Calculated properties

a-InGaZnO4 (cooling rate 270 K/ps), O atom (bonded to 3 In and 1 Zn; 3.80 Å from the defect) at an O vacancy (charge +2; the missing O was bonded to 3 In and 1 Zn; nearest metals In at 1.8 Å, Zn at 2.2 Å, In at 2.4 Å, In at 2.6 Å and Zn at 3.3 Å) by LAK on r2SCAN geometries (remark: such values missed their lab check; a learned potential made the glass; includes a lasting rearrangement of the glass) → ¹⁷O QCC (C_Q) 2.00 MHz